Calculated properties

According to PBEsol, the band of the torsion of OH bonded to Hf (mixed with the motion of the slab's own bonds; one mode per cell) at the reacting site before the step O-H* + TaCl5 → O-TaCl4* + HCl on hydroxylated (1̄11) surface of monoclinic HfO₂ with 2.3 terminal OH/nm² and 2.3 bridging OH/nm² (1.3 nm² cell) (remark: not checked against measurements; less sure, as it couples to atoms that were held) has an out-of-plane IR intensity per cell of 30 km/mol. According to PBEsol, the band of the antisymmetric C-H stretch of CH3 bonded to Mo and Si (2 modes per cell) at the reacting site after the step SiHMe3 → SiMe3* + H* on clean Mo(110) (1.1 nm² cell) (remark: such values missed their lab check in r2SCAN+rVV10; the product may have lower forms) has a harmonic vibrational frequency (intensity-weighted average) of 3041 cm⁻¹. At the PBEsol on r2SCAN geometries level, Re_Ta in a-Ta₄N (mean over sites) (remark: not checked against measurements; a learned potential made the glass; some hops differ from the host atom's; sites were chosen for an easy hop of the host's atom) shows an energy gained on bringing a Ta vacancy from far away to a neighbouring site of -0.27 eV and a ΔQ relative to Ta self-diffusion (ΔEm − Eb, vacancy mechanism, Eb > 0 for attraction) of 1.04 eV. At the optB88-vdW//rev-vdW-DF2 level, N₂O on CH₃/Ru(0001) at a precoverage of 5.9 CH₃/nm² (1.02 nm² cell) (remark: the same calculation in rev-vdW-DF2 missed its lab check on clean surfaces) shows an adsorption energy ΔE_ads (exothermic negative) of -1.32 eV. At the PBEsol on HSE06 geometries level, a substitutional Nb impurity at the Sn site adjacent to a substitutional Al impurity at the Sn site in rutile tin dioxide in P4₂/mnm, no. 136 (charge +1, spin 1/2, about Cs symmetry, nucleus: Sn with 6 O at 2.07 to 2.08 Å, 4.61 Å from the atom with the most spin) (remark: the isotropic part lacks core polarization) shows an isotropic component of the tin-119 hyperfine tensor of 33.4 MHz and an anisotropic ¹¹⁹Sn hyperfine coupling constant b (A∥ = a + 2b) of 0.50 MHz. According to HSE06, a substitutional F impurity at the N site adjacent to a substitutional Cd impurity at the Ga site in wurtzite gallium nitride in P6₃mc, no. 186 (charge 0, spin 1/2, about C1 symmetry, nucleus: N with 4 Ga at 1.93 to 1.95 Å, 1.94 Å from the atom with the most spin, the lower in isotropic coupling's size of 2 such) (remark: this charge is never the stable one) has a principal component of A(¹⁴N) with the smallest absolute value of 27.4 MHz, an intermediate-magnitude principal value of the ¹⁴N hyperfine tensor of 27.6 MHz, a ¹⁴N HFC tensor principal value of greatest magnitude of 36.6 MHz and a core spin-polarisation contribution to the ¹⁴N Fermi contact term of -2.50 MHz. At the r2SCAN+rVV10 level, a loss peak (mostly the O-H stretch of hydrogen-bonded OH bonded to Si) in the infrared difference spectrum (after less before, reacting groups only, field normal to the surface, 20 cm-1 line width) of the step O-H* + O-Si(nPr)Cl2* → (O)2Si(nPr)Cl* + HCl (earlier: Si(nPr)Cl3 binds at O-H and loses Cl as HCl) on OH-terminated amorphous SiO₂ (4.1 OH nm⁻²) (1.5 nm² cell) (remark: not checked against measurements; one small patch, and a learned potential made the glass; the product may have lower forms) shows a decrease in IR intensity per cell (single-line equivalent, matched by peak height) of 120 km/mol. According to RPBE//r2SCAN+rVV10, the reaction Si3H8(g) → SiH(SiH3)2* + H* (dissociative adsorption) at the two atoms of one dimer (bare Ge and bare Ge) on otherwise Cl-terminated Ge(001)-(2×1) (2.56 nm² cell) (remark: r2SCAN+rVV10 missed its lab check on barriers) has an activation energy from the adsorbed state of 0.46 eV, a TS energy vs. separated reactants of 0.69 eV, an activation energy for the back reaction of 1.16 eV and an effective energy barrier (largest climb from any state to any later state on the path) of 0.69 eV. According to HSE06 on r2SCAN+rVV10 geometries, zinc-blende-type Zn₀.₆₇Mg₀.₃₃O alloyed with Ga, with cation-site fractions of 4.17% Ga and 2.08% compensating vacancies (stress-free, one quasi-random Zn29Mg16Ga2O48 cell) (remark: not checked against measurements) has a ΔE vs. wurtzite (B4) of 40.1 meV per formula unit. According to r²SCAN, a Ga atom (neighbours O at 1.90, 1.91, 1.94 and 2.12 Å; H at 1.58 Å; nearest metal Zn at 2.90 Å; 1.58 Å from the defect) at an O vacancy with one H 3.5 Å away (charge -1; as H on metal; the missing O was bonded to 1 In and 2 Ga; the metals nearest to the vacant site are In at 1.5 Å, Ga at 1.7 Å, In at 2.6 Å, Ga at 2.9 Å and Ga at 3.2 Å) in In-Ga-Zn oxide (amorphous, 1:2:1 metal atomic ratio) (remark: such values missed their lab check; a learned potential made the glass; metals trap two of the electrons, and in HSE06 such forms are almost never as stable as charge +1) has a C_Q (e²qQ/h) of ⁷¹Ga of -17.5 MHz and a quadrupole asymmetry parameter η of 0.39. According to RPBE//r2SCAN+rVV10, the clean Rh(111) surface after uptake of 1.3 N atoms/nm² (0.75 nm² cell) (remark: its electronic state is in doubt; r2SCAN+rVV10 missed its lab check on level shifts; r2SCAN+rVV10's magnetism here may be an artefact) has a Φ of 5.09 eV and a change in surface work function compared with the surface before modification of 0.11 eV. According to r2SCAN+rVV10, ferroelectric orthorhombic (Pca2_1) Hf₀.₅Zr₀.₅O₂(111) sandwiched between short-circuited Ir(111) electrodes (6 cation planes thick, ordered alloy, fcc Ir strained to fit the film, abrupt single-domain model, polarization counted from cubic fluorite, with 1 O removed for each outermost cation at its top interface, polarized toward the top interface, at the interface that the polarization points toward) (remark: not checked against measurements) has a distance between the film's outermost cation plane and the first electrode plane of 2.24 Å, a Δz_buckling (first electrode layer) of 0.47 Å and a net charge of the nearer electrode half by Bader partitioning, normalised to interface area of -7.85 e/nm². At the r2SCAN+rVV10 level, an individual In atom on the (110) surface of W (remark: this method missed its lab check on metal adatoms) shows an energy of adsorption from the free atom (negative for stable adsorption) of -3.404 eV. At the DD-PBE0 on HSE06 geometries level, a substitutional Ni impurity at the Hf site in hafnium silicate in I4₁/amd, no. 141 (charge 0, spin 1, about C1 symmetry, nucleus: Hf with 8 O at 2.08 to 2.29 Å, 3.28 Å from the atom with the most spin) shows a spin-up minus spin-down electron count in the atom's Voronoi cell of 0.000 electrons. According to ωB97M-V/SMD//B3LYP-D4, the aqueous cleavage of the Si-O bond of Si(OH)2F-OSiH3 (a cluster model of SiO2) by H3PO4 (no further explicit waters, etchant at 1 mol/L, associative path) (remark: this method missed its lab check; the change with temperature is unreliable) has a Gibbs free energy barrier at 80 °C (largest rise from the reactants or any preceding minimum) of 70.1 kJ mol⁻¹, a log10(k_Eyring/s⁻¹) per bond at 80 °C with 1 mol/L etchant of 2.5, a Gibbs free energy barrier at 160 °C (largest rise from the reactants or any preceding minimum) of 85.0 kJ mol⁻¹ and a log10(k_Eyring/s⁻¹) per bond at 160 °C with 1 mol/L etchant of 2.7. According to TASK, an Al vacancy in the near-interface region of Si₃N₄ on polar-face Al₀.₂₅Ga₀.₇₅N (3.2 Å into the Al0.25Ga0.75N from interface 1, the metal face, (0001), of Al0.25Ga0.75N against Si3N4, at a site bonded to 4 N) (remark: one site in one model; shallow levels aren't counted; a nearby site is lower; a lower state of another sort isn't counted; the defect moves or rebonds away from this site; a broken-symmetry spin state) has a most stable defect charge state with the Fermi energy at the valence-band maximum of Al₀.₂₅Ga₀.₇₅N of 1 e and a charge state with the lowest formation energy for EF at the CBM of Al₀.₂₅Ga₀.₇₅N of -3 e. According to r2SCAN+rVV10, the reaction Na-O + H2 → Na-H + H-O of one molecule with one Na-O bond in amorphous Na2Si2O5 (at one 2.23 Å bond picked as typical, with the attacked Na bonded to 5 O, and the leaving O to 1 Si and 3 Na at angles of 97°, 97° and 134° to the bond) (remark: barely checked against measurements; a learned potential made the glass; other bonds change too; probably about 0.2 eV too low, to judge by coupled cluster on molecules; the search is unsure in glasses with a metal; the attacked bond doesn't fully break) has an energy of the transition state with respect to the separated reactants (free molecule and glass) of 1.80 eV and a ΔE‡ relative to the molecule's lowest minimum beside the bond of 1.96 eV. According to r2SCAN with a full core hole, an O atom (neighbours Ga at 1.91 Å (which has 5 O), In at 2.06 Å (5 O), In at 2.15 Å (5 O); 3.54 Å from the defect) at an O vacancy (charge 0; the missing O was bonded to 1 In, 2 Ga and 1 Zn; nearest metals Ga at 1.5 Å, Zn at 1.8 Å, In at 2.3 Å, Ga at 2.8 Å and Zn at 3.1 Å) in In-Ga-Zn oxide (amorphous, 1:4:1 metal atomic ratio) (remark: such values missed their lab check; a learned potential made the glass) has an O K-edge XAS onset shift vs. the same atom in the defect-free structure of -0.39 eV and a shift in the center of gravity of the O K-edge absorption relative to the same atom without the defect of 0.34 eV. According to rev-vdW-DF2, the reaction Ta((CH3)3CN)(N(CH3)2)3(NH3)* → Ta((CH3)3CN)(HN(CH3)2)(N(CH3)2)2(NH2)* on N-terminated ε-TaN(10-11) (remark: further bonds break past the saddle) has a dTS(N-H), breaking bond of 1.28 Å, a N···H distance in the TS geometry (bond making) of 1.33 Å, a magnitude of the TS imaginary frequency with the slab atoms held fixed of 1195 cm⁻¹, a net charge on the adsorbate at the saddle point (Bader partitioning) of -0.21 e and a change in forward activation energy on including zero-point energy of -0.17 eV. According to r²SCAN, a Zn atom (bonded to 4 O; 3.12 Å from the defect) at an O vacancy holding one H (charge -1; as H on metal; the missing O was bonded to 5 Zn; nearest metals Zn at 2.0 Å, Zn at 2.0 Å, Zn at 2.2 Å, Zn at 2.4 Å and Zn at 2.5 Å) in Ga-Zn-O in the amorphous phase (Ga:Zn at. ratio 1:5) (remark: not checked against measurements; a learned potential made the glass; it may ionize in a larger cell; metals trap two of the electrons, and in HSE06 such forms are almost never as stable as charge +1; without the cell's charged background, about 0.2 eV higher per unit of positive charge; with the core hole its sign may differ) has an initial-state zinc 1s core-electron binding energy minus its mean value in the film without defects of 0.17 eV and an initial-state chemical shift of the Zn 1s XPS binding energy from the same atom's defect-free value of -0.08 eV. According to optB86b-vdW on r2SCAN geometries, dissolved Mn in Pd2Si in P-62m (rich limits set by the pure elements or spontaneous vacancies, ignoring other compounds) (remark: not checked against measurements) has an equilibrium interstitial diffusion activation energy Q in the Pd-rich limit, measured from its lowest-energy site of 4.25 eV and an equilibrium interstitial diffusion activation energy Q in the Si-rich limit, measured from its lowest-energy site of 3.86 eV. At the r²SCAN level, a substitutional Na impurity at the Zn site adjacent to a substitutional Al impurity at the Zn site in zinc-blende ZnS (charge 0, Cs symmetry, atom: the defect's Al, with 4 S as neighbours) (remark: the defect has a further local mode, which wasn't calculated) shows an Einstein wavenumber ν̃_E in the stiffest direction with the remaining atoms held fixed of 381 cm⁻¹, a ν̃_E (intermediate-stiffness axis, all other atoms fixed) of 352 cm⁻¹ and a ν̃_E (softest axis, all other atoms fixed) of 344 cm⁻¹. At the B3LYP-D4/C-PCM level, the third intermediate in the aqueous cleavage of the Si-N bond of Si(NHSiH3)(NH2)2-NH2 (a cluster model of silicon nitride) by HF with HCl (3 further explicit waters, etchant at 1 mol/L, its parts already together, associative path; at this point: adduct) shows a Si-N bond distance (bond to the leaving group) of 1.709 Å, a Si–O distance to the incoming group of 1.675 Å and an angle between the newly formed bond and the leaving-group bond of 125 degrees. At the r2SCAN with HSE06 band edges level, Ag at an interstitial site in corundum-type gallium oxide (in the growth that favours it most, with chemical potentials relative to the elements of 0 eV for Ag) (remark: a lower state may be missing; an unsure finite-size correction; the guest may have taken a host atom's site; not checked against measurements) shows an E_f(q = +5, EF = E_VBM) of -1.48 eV. According to r²SCAN, HfO₂ (polar orthorhombic Pca2₁) doped with Sc on 6.25% of the cation sublattice and charge-balanced by vacancies on 1.56% of O sites ((001) film at +3% biaxial strain, one quasi-random Hf30Sc2O63 cell, lowest unconstrained path found for polarization reversal in 32 formula units) (remark: not checked against measurements; the path passes a structure below both polar states; its saddle is one of uniform reversal) has a polarisation switching barrier of 8.4 meV per formula unit. At the ωB97M-V/SMD//B3LYP-D4 level, the aqueous oxidation of the Si-Si bond of SiH(OSiH3)2-SiH3 (a cluster model of silicon's native oxide) by ClO⁻ (3 further explicit waters, etchant at 1 mol/L, multistep oxidation) (remark: this method missed its lab check) shows a relative electronic energy of the pre-reactive complex (separated reactants set to zero) of -41.9 kJ mol⁻¹, an electronic energy of TS1 (Si–O bond formation) relative to the isolated reactants of -39.7 kJ mol⁻¹, an electronic energy ΔE of the addition intermediate referenced to the free reactants of -59.6 kJ mol⁻¹, an electronic energy of the second transition state relative to the separated reactants (Si-O forms, Si-Si breaks and O-Cl breaks) of -43.6 kJ/mol and a product complex (PC) electronic energy relative to infinitely separated reactants of -587.1 kJ mol⁻¹. At the HSE06-D3//r2SCAN+rVV10 level, OH on fluorinated α-Al₂O₃(11̄02) with a terminal F coverage of 8.2 nm⁻² and a bridging F coverage of 8.2 nm⁻² (coverage 0.82 per nm², intact) (remark: not checked against measurements; the gap nearly closes, so it's sensitive to the cell and method; the surface is metastable, as it has a lower form; a bond of the surface opens) shows an adsorbate binding energy Eb (more negative = stronger binding) of -1.18 eV. At the r2SCAN+rVV10 level, acetylacetone (enol) adsorbed on bare WC(0001), ending in W (coverage 1.14 per nm², intact) shows a shortest bond from adsorbate C to surface W of 2.20 Å, a shortest bond from adsorbate O to surface W of 2.06 Å, a shortest bond from adsorbate H to surface W of 2.01 Å, a largest change in C-O bond length on adsorption of 0.128 Å, a largest adsorption-induced change in C-C bond length of 0.074 Å and a largest change in C-H bond length on adsorption of 0.053 Å. According to ωB97M-V//ωB97X-D3(BJ), gaseous Cu(nacnac)(OH2)⁺ (cation of: aqua(N,N'-dimethyl-2,4-pentanediiminato)copper) (remark: a structure keeps a stray imaginary mode) has a ground state multiplicity M of 2. According to r²SCAN, a substitutional Cl impurity at the O site in baddeleyite (zirconia) (charge +1, at a 3-fold site of O, C1 symmetry, atom: the defect's Cl, with 3 Zr and 9 O as neighbours) has an Einstein wavenumber ν̃_E in the stiffest direction with the remaining atoms held fixed of 436 cm⁻¹, a ν̃_E (intermediate-stiffness axis, all other atoms fixed) of 276 cm⁻¹ and a ν̃_E (softest axis, all other atoms fixed) of 192 cm⁻¹. According to HSE06, antisite C on the Si sublattice adjacent to a substitutional B impurity at the Si site in 4H-silicon carbide (4H polytype, charge 0, spin 1/2, on the quasi-cubic site of Si and the quasi-cubic site of Si, about C1 symmetry, nucleus: C with 4 Si at 1.88 to 1.90 Å, 2.94 Å from the atom with the most spin) has a ¹³C Fermi contact term a of 14.4 MHz, a b(¹³C) (where A∥ = a + 2b) of 4.94 MHz, a spin-up minus spin-down electron count in the atom's Voronoi cell of 0.043 electrons, a s-orbital spin population in the atom's PAW sphere of 0.003 electrons and a Np↑ − Np↓ in the atom's PAW sphere of 0.025 electrons. According to r2SCAN+rVV10, a shorted capacitor of polar (Pca21) Hf0.5Zr0.5O2 (001) between Mo(110) electrodes (8 cation planes thick, ordered alloy, bcc Mo strained to fit the film, abrupt single-domain model, polarization counted from cubic fluorite, with Hf in place of all the outermost cations at its top interface, polarized away from the top interface) (remark: not checked against measurements) has an out-of-plane internal field E_int in the film (positive if parallel to the polarization) of 0.4 MV/cm.